With r2SCAN ΔSCF, we obtain for an O atom (neighbours Ga at 1.89 Å (which has 4 O), Ga at 1.94 Å (5 O), Zn at 1.99 Å (3 O), Zn at 2.18 Å (4 O); 2.5 Å from the defect) at an O vacancy (charge 0; the missing O was bonded to 1 Ga and 3 Zn; nearest metals Zn at 1.5 Å, Ga at 1.7 Å, Zn at 1.8 Å, Zn at 2.5 Å and Ga at 3.3 Å) in a-Ga-Zn-O (cation ratio Ga:Zn = 1:1) (remark: not checked against measurements; a learned potential made the glass) a ΔBE(O 1s) relative to the O mean in the defect-free film of 0.23 eV. Calculations on the band of the symmetric Zn-F stretch of F bonded to two Zn (mixed with the skeletal bend at Zn bonded to two F and two O; 4 modes per cell) on fluorinated wurtzite ZnO(10-10), with 11.9 F per nm² (simulation cell of 1.3 nm²) with rev-vdW-DF2 (remark: such values missed their lab check in r2SCAN+rVV10) yield a harmonic vibrational frequency (intensity-weighted average) of 423 cm^-1. With scalar-relativistic PBE0, we obtain for an isolated pair of neutral Fe and Ag atoms (lowest electronic state found, classical scattering by the repulsive part of the potential, by centre-of-mass energy) (remark: not checked against measurements) a transport cross-section σtr at E = 100 eV of 4.10 Å², a transport cross-section σtr at E = 300 eV of 2.52 Å², a transport cross-section σtr at E = 1000 eV of 1.39 Å² and a transport cross-section σtr at E = 3000 eV of 0.754 Å². Calculations on a surface In atom (bonded to 4 O, and to O of the adsorbate; 1.1 Å below the adsorbate-free surface's top heavy atom) beside reacted HCOOH (split into CHO2 (on In and Zn) and H (on O)) on bare amorphous InGaZnO4 (coverage 0.86 per nm²) with r2SCAN on r2SCAN+rVV10 geometries (remark: one small patch, and a learned potential made the glass; other products may be lower) yield a Q_Bader of In (ground state) of 1.92 e and a Bader charge on core-ionised In, counting the hole's positive charge of 2.37 e.